bare Nb(110), ordered monolayer of the amine C8H19N (R-NH2 → RNH2*, R = octyl), 5.21 molecules per nm², 2 per cell; rev-vdW-DF2 (remark: this kind of calculation missed its lab check); film thickness from the topmost atom of the uncoated substrate to the topmost atom of the monolayer, ignoring hydrogen: 11.7 Å
bare rutile SnO2(110), ordered monolayer of the phosphonic acid C6H2F5O3P (R-PO(OH)2 → RPO3H* + H*, R = pentafluorophenyl, H* on a surface anion), 3.11 molecules per nm², 2 per cell; rev-vdW-DF2 (remark: this kind of calculation missed its lab check; sensitive to the slab's thickness; protons moved, so the layer isn't quite the equation's product); film thickness from the topmost atom of the uncoated substrate to the topmost atom of the monolayer, ignoring hydrogen: 6.4 Å